Computed values

Calculations on perovskite CaTiO3:Bi,Sc (2 Bi_Ca + 2 Sc_Ti per 8 f.u.) (P1, one SQS, σij = 0, pseudocubic frame with a ≤ b ≤ c) with r2SCAN+rVV10 (remark: not checked against measurements; the perovskite cell's tilts and polarity may come from its cation order; includes local shifts around the defects) yield a mean Ti polar displacement along the a axis of 0.000 Å, a polar displacement parallel to b averaged over titanium sites of 0.060 Å and a mean polar off-centring of titanium along the c axis of 0.009 Å.

Calculations on a perovskite-type BaTiO3/BaZrO3 superlattice with (001) interfaces (1 and 1 cation planes in turn, stress-free, space group Amm2, pseudocubic axes a ≤ b) with DFT-PBEsol (remark: not checked against measurements; its symmetry isn't settled) yield a mean Ti polar displacement along the a axis of 0.175 Å, a polar displacement parallel to b averaged over titanium sites of 0.175 Å and a mean polar off-centring of titanium along the c axis of 0.000 Å.

With DFT (LDA), we obtain for rutile-type TiO2 with 1 Er on the Ti sublattice and 1 F on the O sublattice per 8-formula-unit cell (most stable of the configurations tested, unstressed, monoclinic Cm, axes as in ideal rutile with a ≤ b) (remark: not checked against measurements; functionals disagree on how polar it is; undoped rutile TiO2 comes out much too soft; includes local shifts around the defects) a mean Ti polar displacement along the a axis of 0.034 Å and a polar displacement parallel to b averaged over titanium sites of 0.034 Å.

Calculations on a (111) superlattice of perovskite CaTiO3 and CaZrO3 (2 and 2 cation planes in turn, stress-free, space group Pc, pseudocubic axes a ≤ b ≤ c) with r2SCAN+rVV10 (remark: not checked against measurements) yield a mean Ti polar displacement along the a axis of 0.019 Å, a polar displacement parallel to b averaged over titanium sites of 0.008 Å, a mean polar off-centring of titanium along the c axis of 0.008 Å and a point-charge polarization with formal ionic charges of 0.2 μC/cm2.